First-principles data

When a two-dimensional structure of trigonal Ge₂Sb₂Se₅ (space group P3̄m1) (2 layers) is calculated with rev-vdW-DF2, the cleavage energy is 0.32 J/m².
We ran PBE on the (010) surface of orthorhombic AlCuPt (space group Ima2) (9.8 Å film) and found that its surface energy is 1.31 J/m².
When the point defect O(N) (site 4 of 4) in α-Ge₃N₄ (1 in 16) is calculated with PBEsol (remark: doubtful), the substitution energy is -0.67 eV.
We ran PBE on the point defect As(Sn) (site 3 of 4) in trigonal GeSiSn₂ (space group P3m1) (1 in 16) and found that its density of states within about 0.4 eV of the Fermi level is 0.160 states/eV per atom.
When the (101̄0) surface of rhombohedral Cd₃In (space group R3̄m) (5.8 Å film) is calculated with PBE, the mean distance to the nearest neighbour is 2.918 Å, the distance between the film's outermost nuclei is 5.824 Å and the shortest distance between two atoms is 2.844 Å.
We ran PBEsol on the (010) surface of orthorhombic C₃Ta₂V (space group Immm) (4.4 Å film) (remark: doubtful) and found that its density of states within about 0.2 eV of the Fermi level is 0.423 states/eV per atom.
We ran PBE+D3(BJ) on a neutral Nb-on-Mo antisite (site 2 of 3) in NbMo3S8 (space group Pmm2) (24-atom cell) (remark: doubtful) and found that its density of states within about 0.4 eV of the Fermi level is 0.364 states/eV per atom.
We ran HSE03 on the (112̄0) surface of rhombohedral Pb₅S₂Se₂Te (space group R3̄m) (6.5 Å film) (remark: doubtful: the step to a band edge, which was taken from another method's bands, may not hold here) and found that its calculated band gap is 0.00 eV.